[the study of adsorption in the RPA (on RPBE's orbitals and r2SCAN+rVV10's structures)] ScBiTe3 (space group R3m), (11-20)-oriented surface, sites: 1: adsorption energy of CO in the random phase approximation = -0.52 eV